Simulation summary

* TaN(001)/amorphous SiO2/TaN(001) with an excess of 4.0 O atoms nm⁻², O atom (bonded to 1 Si at 1.64 Å and 1 Ta at 1.91 Å with an angle of 134°; 2.5 Å from the defect's centre; 2.0 Å into the amorphous SiO2 from the electrode's outer plane) at an O vacancy (3.9 Å into the amorphous SiO2 from the electrode's outer plane) in a stack: r²SCAN ΔSCF (remark: atoms' shifts narrowly missed their lab check; one small model of the interface; the shift's zero is unsure by a few tenths of an eV) core-level O 1s binding-energy shift (relative to the mean line 3 to 5.5 Å from the metal in the amorphous SiO2 without the defect) -1.38 eV
* one S atom on free-standing monolayer h-BN with a six-atom hole (one ring) whose 6 rim atoms each carry one H: r²SCAN+rVV10 (remark: r2SCAN+rVV10 missed the one such barrier measured; bonds of the sheet break open; the atom probably desorbs more easily than it passes) barrier to pass through the sheet from where it lands 2.06 eV